With r2SCAN meta-GGA, we obtain for MgCd₂ZnSb₄ [No. 4] (temperature: 600, carriers: electrons, doping: 19) a ratio of the maximum n-type power factor along the best axis to the worst-axis power factor at the same carrier concentration (AMSET, 600 K) of 1.6, a maximum figure of merit zT under electron doping at 600 K using an assumed lattice thermal conductivity of 1.69, a deformation potential constant E_1 for electrons of 1.9 eV, an ε_∞ (AMSET input) of 18.5, an ε_s (AMSET input) of 26.1 and an effective polar optical phonon energy ħω_po of 14 meV. Calculations on TlBiTeSe [No. 160] (temperature: 300, bands: hse06, carriers: holes, doping: 19) with perturbation theory (r2SCAN) yield an ε_∞ (AMSET input) of 19.1. Calculations on PbCdTe2 [P-421m] with r2SCAN+rVV10 yield a mean atomic volume of 33.5 Å³/atom. With r2SCAN meta-GGA, we obtain for MgZn₄Be₃Te₈ [No. 1] a net magnetic moment μ of 0.00 Bohr magnetons per atom.